DFT results

formula & method & remark & result \\
\hline
RbO(011)/PbI$_{2}$(0001) [4H polytype] junction & r2SCAN+rVV10 & - & work of separation 0.22 J/m²; shortest distance across 3.55 Å; interface dipole -1.88 eV \\
FePt(101)/NbSi$_{2}$(0001) junction & r2SCAN+rVV10 & - & work of separation 4.23 J/m²; shortest distance across 2.43 Å; contact potential 0.79 eV \\
R-3m SrCN2(01-12) on C2/c Ba2ZnO3(001) & r2SCAN+rVV10 & - & work of separation 0.83 J/m²; shortest distance across 2.40 Å; interface dipole 0.48 eV \\
Fm-3m Rh(110) on P63/mmc AuSn(0001) & r2SCAN+rVV10 & - & work of separation 3.54 J/m²; shortest distance across 2.54 Å; contact potential 0.19 eV \\
Pt$_{3}$Sn(111)/MgSiN$_{2}$(100) stack & r2SCAN+rVV10 & this method failed its lab check & work of separation 2.23 J/m²; work of adhesion (at most twice the metal's surface energy) 2.23 J/m² \\
TaC(100)/HfC(100) junction & r2SCAN+rVV10 & - & work of separation 4.51 J/m²; shortest distance across 2.22 Å; contact potential -0.42 eV \\
P21/m V2O5(001) on I4/m CsAgO(110) & r2SCAN+rVV10 & - & work of separation 0.66 J/m²; shortest distance across 2.68 Å; interface dipole 4.22 eV \\
Nb(110)/Ti-terminated Ti$_{2}$SnC(0001) stack & r2SCAN+rVV10 & - & work of separation 4.39 J/m²; work of adhesion (at most twice the metal's surface energy) 4.39 J/m²; contact angle 40 degrees; spacing 2.46 Å \\
In(101) on MgB2(10−11) (aluminium diboride structure) & r2SCAN+rVV10 & - & work of separation 1.41 J/m²; work of adhesion (at most twice the metal's surface energy) 1.03 J/m²; contact angle 0 degrees; spacing 2.33 Å \\
PdTe$_{2}$(0001)/Cs$_{2}$S$_{3}$(110) junction & r2SCAN+rVV10 & this method failed a lab check: work of separation & work of separation 0.30 J/m² \\
AlTi$_{4}$N$_{3}$(0001)/BiCuS$_{2}$(001) junction & r2SCAN+rVV10 & this method failed a lab check: work of separation & work of separation 3.38 J/m² \\
TmTl(111)/Pr$_{2}$O$_{2}$Se(0001) junction & r2SCAN+rVV10 & this method failed a lab check: work of separation & work of separation 1.37 J/m² \\